DFT results

| Formula | Symmetry | System | Theory | E$_{g}$ (HSE06, α = 50%) [eV] |
|---|---|---|---|---|
| KAg$_{9}$Zn$_{2}$ | #141 | share: 50 | HSE06 with 50% exact exchange | 0.00 |